Computed values

| compound | space group | system | method | (1/ρ)(dρ/dT) of the phonon-limited resistivity at 300 K in r2SCAN with any SOC correction [% per K] |
|---|---|---|---|---|
| Mo1 O4 Pt2 | R-3m, rhombohedral | spin-orbit: if heavy | Ziman's formula (on r²SCAN's electron-phonon coupling, with PBEsol's spin-orbit correction) | 0.358 |
| BaPt3Zn2 | Cmcm | - | Ziman's formula (on r²SCAN's electron-phonon coupling, with PBEsol's spin-orbit correction) | 0.339 |